First-principles data

At the HSE06 hybrid DFT level, wurtzite AlN with Zn on 4.17% of the cation sites and O on 4.17% of the anion sites (stress-free, one quasi-random Al46Zn2N46O2 cell, single domain) (remark: not checked against measurements) shows a piezoelectric coefficient e33 of 1.51 C m⁻², a piezoelectric coefficient e31 of -0.57 C m⁻², a piezoelectric coefficient e15 of -0.32 C m⁻² and an e31,f of -1.01 C m⁻².